Q: What does optB88-vdW//rev-vdW-DF2 give for COOH adsorbed on the Ru(10-15) surface with 1.8 preadsorbed acetylacetonate ligands per nm² (1.69 nm² cell, acac: acetylacetonate) (remark: the same calculation in rev-vdW-DF2 missed its lab check on clean surfaces; the clean surface's cell may differ in width)?
A: The change in adsorption energy from the clean surface (positive if weaker) is -0.33 eV.

Task: estimate the rev-vdW-DF2 result for MoF5 adsorbed on Mo(110) precovered with 10.7 CO per nm² (1.12 nm² cell) (remark: this method missed its lab check on clean surfaces; an adsorbed state may be short-lived; it may split as it lands; it binds differently on the clean surface).
Answer: change in adsorption energy from the clean surface (positive if weaker) 2.63 eV